* isolated Zn atom on a suspended pristine 1H-MoTe₂ monolayer, where it lands: r²SCAN+rVV10 Bader effective charge of Zn, positive for electron loss 0.04 e, Hirshfeld magnetic moment of Zn 0.00 μB, total magnetisation 0 μB, shortest Zn-Te distance 3.44 angstrom
* amorphous In-Ga-Zn oxide (In:Ga:Zn = 1:4:1), O atom (bonded to 1 In and 2 Ga at 1.87 to 2.08 Å), defect-free, quenched sample 2: HSE06 on r²SCAN geometries (remark: such values missed their lab check; a learned potential made the glass) ¹⁷O QCC (C_Q) 5.78 MHz
* SiCl₄ on an a-InGaZnO₄ surface with an OH density of 6.9 nm⁻², coverage 0.86 per nm², intact: RPA@PBEsol//r²SCAN+rVV10 (remark: not checked against measurements; one small patch, and a learned potential made the glass; the surface is metastable, as it has a lower form; at best metastable, as a reacted form is lower in r2SCAN+rVV10) adsorption energy (negative if bound) -0.76 eV
* amorphous In-Ga oxide (In:Ga = 1:1), O atom (neighbours Ga at 1.84 Å (which has 4 O), Ga at 1.84 Å (4 O), In at 2.08 Å (5 O)), defect-free, quenched sample 4, 1 eV broadening, energy scale calibrated to ZnO's measured peak: r²SCAN with half a core hole (remark: not checked against measurements; a learned potential made the glass) cross section at the 1st of 2 maxima in the O K-edge NEXAFS spectrum 1.15 Mb, X-ray absorption cross-section σ at the 2nd of 2 O K-edge peaks 0.94 Mb
* V_O defect in amorphous In-Ga-Zn oxide, In/Ga/Zn = 3/2/1, 174-atom sample no. 2, Fermi level at the conduction band minimum, against ½O2: HISS (remark: a learned potential made the glass; not checked against measurements; corrected for the glass's own relaxation) formation energy at the most stable site in charge state +2 2.39 eV
* Si(100)-p(2×2) (clean, buckled dimers), C atom (bonded to 3 H and Al) of intact adsorbed AlMeCl2, coverage 0.85 per nm²: r²SCAN on r²SCAN+rVV10 geometries (remark: at best metastable, as a reacted form is lower) Bader atomic charge q(C) in the electronic ground state -0.74 e, Q_Bader of C (final state, incl. core-hole charge) -1.36 e, number of electrons gained by the adsorbate on core-hole formation from Bader analysis, which overestimates the charge transfer 0.32
* AlN, Co atom occupying an Al lattice site: r2SCAN shortest Co–N separation, defect charge 0 1.94 angstrom, Δr(Co) from the lattice site, q = 0 0.01 angstrom, shortest Co–N separation, defect charge -1 2.01 angstrom, Δr(Co) from the lattice site, q = -1 0.02 angstrom, shortest Co–N separation, defect charge -2 2.03 angstrom, Δr(Co) from the lattice site, q = -2 0.07 angstrom
* reaction Ti(CH3NCH2)* → Ti* + CH3NCH2* on Si-terminated C49-TiSi2(021) (axes a < c < b): rev-vdW-DF2 (remark: this method puts whole depositions too far uphill) ΔE of reaction with adsorbates at infinite separation 0.40 eV
* interstitial H in a non-crystalline In-Ga-Zn mixed oxide (In:Ga:Zn = 4:1:1 by moles of metal), 174-atom sample no. 1, Fermi level at the conduction band minimum, against ½H2: DD-PBE0 (remark: a learned potential made the glass; not checked against measurements) formation energy at the most stable site in charge state +1 -1.35 eV, formation energy E_f at the most favorable site for charge -1, with the -1 state restricted to the hydride 0.76 eV
* CH₂CH dissociation into CH₂ and CH on the Si-terminated (011) surface of MnP-type RhSi (lattice axes b < a < c): harmonic transition-state theory on r²SCAN+rVV10//rev-vdW-DF2 (remark: the same calculation in rev-vdW-DF2 missed its lab check on barriers) log10 of the forward rate coefficient in s⁻¹ at 200 °C -4.9, log10 of the forward rate coefficient in s⁻¹ at 300 °C -2.0, log10 of the forward rate coefficient in s⁻¹ at 400 °C 0.0, common logarithm of the rate constant of the back reaction in s⁻¹ per site, at 300 °C and unit coverages 5.8
* the gas-phase dissociative ionization e⁻ + ZrF4(PMe3) → ZrF4 + PMe3⁺ + 2 e⁻: r²SCAN-D4//ωB97X-D3(BJ) (remark: not checked against measurements) 0 K thermochemical threshold energy 8.37 eV
* cubic Y₂O₃ [Ia3̄], N atom occupying an O lattice site, charge +3, spin 1, about C1 symmetry, nucleus: O with 1 N at 1.26 Å and 3 Y at 2.38 to 2.65 Å, 1.26 Å from the atom with the most spin: r²SCAN on HSE06 geometries (remark: this charge is never the stable one; in a test radical the isotropic part was over 25% off the all-electron value) Fermi contact hyperfine coupling a_iso of ¹⁷O -36.0 MHz, anisotropic part b of the ¹⁷O hyperfine interaction (A∥ = a_iso + 2b) 23.7 MHz
* reaction Ir(acac)(CO)2* → Ir(CH3C(O)CC(CH3)O)(CO)2* + H* on Ir(111) precovered with 6.2 CH3 per nm², 1.61 nm² cell, acac: acetylacetonate: harmonic transition-state theory on rev-vdW-DF2 (remark: this method missed its lab check on clean surfaces' barriers; the barrier may be too high, as the path starts above the reactants' lowest state; may be too fast, as any rise to the separated fragments isn't counted) log10 of the forward rate coefficient in s⁻¹ at 200 °C -6.1, log10 of the forward rate coefficient in s⁻¹ at 300 °C -2.9, log10 of the forward rate coefficient in s⁻¹ at 400 °C -0.7, log10 of the reactive uptake coefficient at 300 °C, excluding site blocking by the layer -8.2
* self-trapped holes (a peroxide at charge +2) in amorphous In-Ga-Zn oxide (In:Ga:Zn = 5:1:3), mean over sites at the top of the valence band: HSE06 (relaxed in HSE06) (remark: a learned potential made the glass; not checked against measurements, and a related check on crystals missed) effective U parameter (correlation energy) -0.50 eV
* gas-phase reaction Ti(OMe)4(AsH3) → Ti(OMe)4 + AsH3: ωB97M(2)//PBE0-D3(BJ) (remark: not checked against measurements; a ligand is only loosely held) reaction enthalpy for bond cleavage at 298 K 10.3 kJ/mol
* pair of neutral C and W atoms in vacuum, lowest electronic state found, relative to the separate atoms: scalar-relativistic PBE0 (remark: not checked against measurements) potential energy of interaction with the atoms 0.2 Å apart 7056.9 eV, potential energy of interaction with the atoms 0.25 Å apart 4296.8 eV, potential energy of interaction with the atoms 0.3 Å apart 2800.2 eV, potential energy of interaction with the atoms 0.35 Å apart 1890.1 eV, potential energy of interaction with the atoms 0.4 Å apart 1307.2 eV, potential energy of interaction with the atoms 0.45 Å apart 927.6 eV
* Co(CH3NC(CH3)NCH2) adsorbed on Co/Si-terminated CoSi(100) precovered with 6.8 SiCl per nm², 1.17 nm² cell: optB88-vdW//rev-vdW-DF2 (remark: the same calculation in rev-vdW-DF2 missed its lab check on clean surfaces; the layer has a lower arrangement that the search missed; it binds differently on the clean surface) ΔE_ads relative to the clean surface (positive = weaker adsorption) 0.20 eV
* wurtzite AlN with silicon substituted on 6.25% of cation sites and a compensating cation-vacancy concentration of 2.08% of cation sites, (0001) film at +2% biaxial strain, one quasi-random Al44Si3N48 cell, single domain: PBEsol (remark: not checked against measurements) e33 2.02 C/m², e31 -0.52 C/m², e15 -0.22 C/m², e31,f piezoelectric coefficient of a substrate-clamped film -1.24 C/m²
* 0.5 ML O(3-fold hollow)/Mo(110)-(2×1), surface Mo atom (bonded to O and 10 Mo, and to C of the adsorbate; 1.1 Å below the adsorbate-free surface's top heavy atom; one of 2 alike) beside intact adsorbed hexafluorobutadiene, coverage 0.89 per nm²: r²SCAN+rVV10 (remark: a bond of the surface opens) internuclear distance of the molybdenum-oxygen bond 2.10 angstrom, shortest Mo–Mo bond 2.61 angstrom, maximum Mo–Mo bond length 3.22 angstrom, length of the Mo-C bond to the adsorbed species 2.24 angstrom
* BCl2 adsorbed on α-cristobalite SiO2(101) with 4.9 single silanols per nm², coverage 0.61 per nm², reacted: split into BOHCl (with OH from the surface, unbound) and Cl (on Si), 1 B-Cl bond opened: ωB97M-V//r²SCAN+rVV10 (remark: the same calculation in r2SCAN+rVV10 missed its lab check; other products may be lower) reactive adsorption energy from the gas (negative if exothermic) -0.86 eV
* amorphous SiO2 between Ru(0001) electrodes with 1.1 more O per nm², F on O's site (2.4 Å into the amorphous SiO2 from the electrode's outer plane; nearest its centre are F at 0.0 Å, Si at 1.6 Å and Ru at 2.4 Å) in a stack: PBEsol on r²SCAN geometries (remark: atoms' shifts narrowly missed their lab check; one small model of the interface) defect-induced initial-state Si 2p CLS of a single atom at 1.6 Å from the centre of the defect 0.85 eV, defect-induced initial-state Ru 3d CLS of a single atom at 2.4 Å from the centre of the defect -0.35 eV, defect-induced initial-state O 1s binding-energy shift for one atom 2.6 Å from the defect center (lower-valued of 2 site types at that distance) 0.12 eV, average initial-state O 1s BE shift due to the defect for the 2 atoms in the higher-valued of 2 groups 2.6 Å from its center 0.46 eV, defect-induced initial-state Ru 3d CLS of a single atom at 3.5 Å from the centre of the defect -0.06 eV, mean initial-state Ru 3d core-electron binding energy shift (ΔCEBE) induced by the defect on 2 atoms lying 3.6 Å from its centre -0.05 eV
* CO on fluorinated anatase TiO₂(101) (5.2 terminal and 5.2 bridging F per nm²), coverage 0.86 per nm², intact: ωB97M-V//r²SCAN+rVV10 (remark: not checked against measurements) adsorption energy (negative if bound) -0.15 eV
* clean m-HfO₂(1̄11), Si atom (in C4H12NSi; bonded to N and 2 C, and to O of the surface) of reacted SiMe2(NMe2)2 (split into C4H12NSi (on Hf and O) and C2H6N (on Hf)), coverage 0.76 per nm²: r²SCAN+rVV10 (remark: other products may be lower) internuclear distance of the silicon-nitrogen bond 1.80 angstrom, d_min(Si–C) 1.85 angstrom, longest Si–C bond length 1.86 angstrom, Si(adsorbate)-O(surface) bond distance 1.63 angstrom, height above the topmost non-hydrogen atom of the adsorbate-free surface 1.6 angstrom
* surface decomposition of CH₃CH₂C* to CH₃CHC* + H* on the Al termination of Al₃Ta(110): optB88-vdW//rev-vdW-DF2 (remark: not checked against measurements) ΔE of reaction with adsorbates at infinite separation 0.46 eV
* bare W(110), methoxo(methyl)bis(methylcyclopentadienyl)hafnium adsorbed on a full inhibitor layer of aniline (bound by aniline → C6H6N* + ½ H2; 2.0 per nm²), less one molecule per cell,, 1.48 nm² cell: transition-state theory on r²SCAN+rVV10 (remark: not checked against measurements; with estimated vibrations) Arrhenius desorption activation energy of the intact molecule at 250 °C 2.10 eV, log10 of the prefactor of molecular desorption in s⁻¹ at 250 °C 22.1, log10 of the rate coefficient for molecular desorption in s⁻¹ at 150 °C -2.9, log10 of the rate coefficient for molecular desorption in s⁻¹ at 250 °C 1.9, log10 of the rate coefficient for molecular desorption in s⁻¹ at 350 °C 5.1
* Si–N bond cleavage in the silicon oxynitride cluster model Si(NHSiH₃)(OSiH₃)(OH)-NHSiH₃ by HF₂⁻ in aqueous solution, 3 further explicit waters, etchant at 1 mol/L, associative path: r²SCAN-D4/SMD//B3LYP-D4 (remark: this method missed its lab check; ωB97M-V's Si-N barriers are far below those from measured etch rates) effective activation Gibbs energy at 25 °C (maximum rise above the lowest preceding minimum, reactants included) 42.0 kJ/mol, per-bond log10 TST rate (rate in s⁻¹) for 1 M etchant at T = 25 °C 5.4
* splitting of Ru(CO)₄* into Ru(CO)₃* and CO* on the (0001) face of ruthenium with preadsorbed hydrogen at 3.9 × 10¹⁴ cm⁻², 1.02 nm² cell: rev-vdW-DF2 (remark: the search may have missed a lower arrangement of the layer; an earlier saddle may be higher) Ru–O distance in the transition state, breaking bond 2.83 angstrom, abs(ν_imag) at the TS, rigid slab 25 cm⁻¹, Bader charge on the adsorbate in the transition state (net) -0.75 e, ΔZPE‡ (forward) 0.02 eV
* originally adsorbate-free Ge(100) with buckled dimer rows in p(2×2) order, with 4.7 F nm⁻² added by adsorption, reaction HF(g) → F(surface) + 1/2 H2(g), 1.28 nm² cell: HSE06//r²SCAN+rVV10 (remark: r2SCAN+rVV10 missed its lab check on metals) mean ΔE_rxn from zero up to this coverage -0.75 eV
* non-crystalline In–Ga–Zn oxide with [In]:[Ga]:[Zn] = 1:3:6, O atom (of a hydroxyl; neighbours Zn at 1.97 Å (which has 4 O), Zn at 2.18 Å (4 O), In at 2.20 Å (6 O); H at 0.974 Å; 0.97 Å from the defect) at interstitial H (charge -1; as a hydroxyl; nearest metals Zn at 2.5 Å, Zn at 2.6 Å, In at 2.7 Å, Ga at 3.0 Å and Zn at 3.0 Å): r2SCAN (remark: not checked against measurements; a learned potential made the glass; it may ionize in a larger cell; metals trap two of the electrons, and in HSE06 such forms are almost never as stable as charge +1; includes a lasting rearrangement of the glass; without the cell's charged background, about 0.2 eV higher per unit of positive charge; with the core hole its sign may differ) initial-state ΔBE(O 1s) vs. the O mean in the defect-free film 0.81 eV, initial-state contribution to the O 1s binding energy shift, referenced to the same atom with no defect present 1.02 eV
* clean Rh(111) surface, C atom (bonded to 3 H and N; one of 8 alike) of intact adsorbed Sn(NMe2)4, coverage 1.01 per nm²: r²SCAN ΔSCF on r²SCAN+rVV10 geometries (remark: its lab check passed, but had no case like this; partly dissociated, with a bond stretched by over 18%; at best metastable, as a reacted form is lower; the hole is probably overscreened in this small cell; a charge-transfer final state, so the main line may lie higher) binding energy Eb of the carbon 1s level with respect to the Fermi energy after calibration to one experimental line 285.17 eV
* gas-phase dissociation SnH2(PH3)⁺ → SnH2⁺ (as loosely held pieces) + PH3: ωB97M-V//ωB97X-D3(BJ) (remark: not checked against measurements) 0 K dissociation energy 0.80 eV
* NiSi [Pnma], Ag atom occupying a Si lattice site, rich limits set by the pure elements or spontaneous vacancies, ignoring other compounds: RPBE on r²SCAN geometries (remark: not checked against measurements) solution energy of Ag under Ni-rich conditions, relative to bulk Ag 0.74 eV, solution energy of Ag under Si-rich conditions, relative to bulk Ag 1.67 eV